Calculated properties

Formula & Space group & Case & Functional & Remark & Result \\
\hline
BePbSn2Te4 & P2/m & - & PBEsol & - & density of states within about 0.2 eV of the Fermi level 0.118 states/eV per atom; shear modulus (Hill average) 24.10 GPa; Young's modulus (Hill average) 62.03 GPa; Poisson's ratio (Hill average) 0.287; longitudinal speed of sound in a polycrystal 3.393 km/s; transverse speed of sound in a polycrystal 1.855 km/s \\
Hf₂PtTe₆ & P3̄m1 & - & SCAN & - & density of states within about 0.2 eV of the Fermi level 0.213 states/eV per atom \\
LaIrZn & P6̄m2 & - & PBEsol & - & density of states within about 0.2 eV of the Fermi level 0.472 states/eV per atom; elastic constant C11 145.0 GPa; elastic constant C12 149.2 GPa; elastic constant C13 67.41 GPa; elastic constant C33 110.7 GPa; elastic constant C44 28.45 GPa \\
MoGa₂Al & I4/mmm & - & TM & - & density of states within about 0.2 eV of the Fermi level 0.805 states/eV per atom; mean Fermi velocity 3.206 10⁵ m/s \\
Ba2MgIn3 & Cm & +0.75% biaxial strain in the (001) plane & HISS & - & density of states within about 0.2 eV of the Fermi level 0.405 states/eV per atom; energy relative to the unstrained cell 0.884 meV/atom; mean in-plane stress, positive in tension 0.545 GPa \\
Pd₂AuZn₃ & P4/mmm & at 10 GPa & AM05 & - & density of states within about 0.2 eV of the Fermi level 0.285 states/eV per atom \\
La₃YBi₄ & Cmmm & +2.25% shear strain between [100] and [001] & r²SCAN & - & density of states within about 0.2 eV of the Fermi level 0.088 states/eV per atom; energy relative to the unstrained cell 3.064 meV/atom; shear stress 1.225 GPa \\
NbMo₄Si & Amm2 & -1% uniaxial strain along [001] & BEEF-vdW & - & density of states within about 0.2 eV of the Fermi level 0.853 states/eV per atom; energy relative to the unstrained cell 1.124 meV/atom; uniaxial stress, positive in tension -2.125 GPa \\
SbO₂At & Cmcm & +1% biaxial strain in the (001) plane & rVV10 & doubtful & density of states within about 0.2 eV of the Fermi level 0.538 states/eV per atom \\
Co2NiRu5 & I4/mmm & - & MS0 & - & density of states within about 0.2 eV of the Fermi level 1.062 states/eV per atom; spin polarisation near the Fermi level -7.72 %; largest spin moment on one atom 1.415 μB \\
Zr₄CN₃ & Pmmm & - & AM05 & - & density of states within about 0.2 eV of the Fermi level 0.310 states/eV per atom \\
antiperovskite Lu₃AlC & Pm3̄m & - & PBEsol & - & density of states within about 0.2 eV of the Fermi level 0.217 states/eV per atom \\